formula; space group; system; theory; remark; highest optical phonon frequency at Γ [cm⁻¹]
Ti2SnSiO8; Pmmm; -; rigid-ion Morse (force field); without LO-TO splitting; 943
SnGeS2; Pmn21; at 8 GPa; LDA; without LO-TO splitting; 304
As2Te3; -; free-standing 2D crystal, ε_biax = -0.8% in plane; GGA-PBEsol; without LO-TO splitting; 213
Ru7Co; Amm2; -; PET-OMat-S (machine-learned potential); without LO-TO splitting; 260
Ag2CaNI; P4/mmm; -; GGA-PBE; without LO-TO splitting; 376
TiPtSi; Pnma; ε_biax = -3% in the (001) plane; PET-MAD-S 1.6 (machine-learned potential); without LO-TO splitting; 444
Pb2CGe; P-4m2; -; GGA-PBEsol; without LO-TO splitting; 430
PbSi2C3; P3m1; -; GGA-PBEsol; without LO-TO splitting; 867
InGaAlSb3; Imm2; -1% uniaxial strain along [001]; GGA-PBEsol; without LO-TO splitting; 314
K4SbTaO6; P3; -3% axial strain in the [0001] direction; GGA-PBE; without LO-TO splitting; 768
AgSe; F-43m; -; PBE+D3(BJ); without LO-TO splitting; 172
ordered Hf0.5Ti0.5O2; P4/mmm; in the HfZrO4 lattice; LDA; without LO-TO splitting; 643